{"compound": "Fd-3m C(110) on C2/m BaBiO3(111)", "method": "r2SCAN+rVV10 with HSE06 band edges", "valence band offset Ev(C) − Ev(BaBiO3) [eV]": -1.15, "conduction band offset Ec(C) − Ec(BaBiO3) [eV]": 3.56}
{"compound": "trigonal GaCoMn", "space_group": "#164", "method": "r²SCAN", "ρ [g cm⁻³]": 7.99, "decomposition energy ΔEd (compound minus competing phases) [meV atom⁻¹]": 24, "cohesive energy (E_coh) [eV atom⁻¹]": 3.83, "electronic density of states at the Fermi level N(EF) [per eV per atom]": 0.51}
{"compound": "Gd contact on Si(001)", "method": "r2SCAN with HSE06 band edges", "remark": "this method failed a lab check: a barrier's change between two contacts on one III–V crystal; this method failed a lab check: a barrier's change between two nitrides or other such compounds on Si or Ge; 4f levels left out", "Schottky barrier height for electrons [eV]": 0.0873, "Schottky barrier height for holes [eV]": 1.03, "measured": "Gd on Si: Schottky barrier for electrons = 0.37 eV (n-type Si, contact is silicide formed by reaction of the metal)"}
{"compound": "AlGaN2(010) [wurtzite (10-10)]/LaN(100) interface, fit 2", "method": "r2SCAN+rVV10 with HSE06 band edges", "valence band offset Ev(AlGaN2) − Ev(LaN) [eV]": -1.40, "conduction band offset Ec(AlGaN2) − Ec(LaN) [eV]": 2.34}
{"compound": "Ir(111)/KNdTe2(10-14) stack, fit 2", "method": "r2SCAN+rVV10 with HSE06 band edges", "remark": "this method failed a lab check: a barrier's change between two metals on one substrate; 4f levels left out", "Schottky barrier height for electrons [eV]": 0.619, "Schottky barrier height for holes [eV]": 0.970}
{"compound": "L12 yttrium trialuminide", "system": "(210) facet", "method": "r²SCAN", "specific surface energy [J m-2]": 1.17}
{"compound": "Xe(110)/Rb2PtS2(011) interface", "method": "r2SCAN+rVV10 with HSE06 band edges", "valence band offset Ev(Xe) − Ev(Rb2PtS2) [eV]": -4.60, "conduction band offset Ec(Xe) − Ec(Rb2PtS2) [eV]": -0.0388}
{"compound": "CaCrO4(110)/LaYO3(110) stack", "method": "r2SCAN+rVV10", "interface separation energy [J m-2]": 1.21, "d_min (film–substrate) [angstrom]": 2.25, "interfacial dipole shift [eV]": 1.75}
{"compound": "P-3m1 PtSe2(0001) on P21/c Ba2Bi2O5(011)", "method": "r2SCAN+rVV10 with HSE06 band edges", "remark": "this method failed a lab check: a barrier's change between two metals on one substrate", "Schottky barrier height for electrons [eV]": 2.22, "Schottky barrier height for holes [eV]": 0.507}
{"compound": "LaGaO3(001)/SnTe(110) interface", "method": "r2SCAN+rVV10 with HSE06 band edges", "valence band offset Ev(LaGaO3) − Ev(SnTe) [eV]": -3.48, "conduction band offset Ec(LaGaO3) − Ec(SnTe) [eV]": 1.77}
{"compound": "LaSc0.25Al0.75O3/AgSb0.5Ta0.5O3 interface, (001) orientation, at the in-plane lattice constant of LaSc0.25Al0.75O3", "method": "a dielectric-dependent hybrid + SOC", "remark": "this method failed a lab check: barrier for electrons", "conduction band offset Ec(AgTa0.5Sb0.5O3) − Ec(LaAl0.75Sc0.25O3) [eV]": -1.68}
{"compound": "Cu(100)/InP(100) stack, fit 2", "method": "r2SCAN+rVV10 with HSE06 band edges", "remark": "this method failed a lab check: a barrier's change between two metals on one substrate", "Schottky barrier height for electrons [eV]": 0.691, "Schottky barrier height for holes [eV]": 0.691, "measured": "Cu on InP: Schottky barrier for electrons = 0.48 eV (n-type), Schottky barrier for holes = 0.85 eV ((110) face, 300 K, p-type, chemically etched surface, I-V)"}